Computed values

As2Se3 with an amorphous structure, reaction As-As + H2O → As-OH + H-As of one molecule with one As-As bond, at one 2.52 Å bond picked for a low transition state, with the attacked As bonded to 2 Se and 1 As, and the leaving As to 2 Se and 1 As at angles of 86° and 96° to the bond, in the product | r2SCAN+rVV10 (remark: a learned potential made the glass; other bonds change too) | r(As_attacked···As_leaving) 3.17 Å | As–O distance (attacked atom to the molecule's O) 1.83 Å | distance between the attacking molecule's oxygen and the transferring hydrogen 4.57 Å | distance between the leaving-group arsenic and the transferring hydrogen 1.53 Å